DFT results

r2SCAN gives tetragonal Pd2NiSiGe2 (space group P-4m2) a crystal density of 8.376 g/cm^3, an average nearest-neighbour interatomic distance of 2.502 Å, an a-axis lattice constant of 3.354 Å, a c of 7.842 Å and a mean Si-site bond distance (CN = 8) of 2.509 Å.
r2SCAN+D3(BJ) gives orthorhombic Ta2Se5 (space group Pmmn) a crystal density of 5.628 g/cm^3, an average nearest-neighbour interatomic distance of 2.378 Å, an a-axis lattice constant of 4.725 Å, a cell parameter along the b axis of 15.21 Å, a c of 6.216 Å and a mean Ta-site bond distance (CN = 5) of 2.507 Å.